Calculated properties

- single Cu adatom on 0.25 ML I/Cu(111): transition-state theory on RPBE with r2SCAN+rVV10's prefactor (remark: not checked against measurements; the added element's arrangement is assumed) single-path hopping rate in the most favourable direction at 25 °C 1.8e+10 s⁻¹, single-path hopping rate in the most favourable direction at 100 °C 4.6e+10 s⁻¹
- Ru adatom on a pseudomorphic monolayer of Pt on Ru(0001): transition-state theory on PBEsol with r2SCAN+rVV10's prefactor (remark: not checked against measurements; the added element's arrangement is assumed; only a scale, as the barrier is under 3 kT) single-path hopping rate in the most favourable direction at 400 °C 1.3e+11 s⁻¹